Calculations on CrIr2Te4 [No. 12] with r2SCAN yield a magnetization M of 0.58 μB per atom.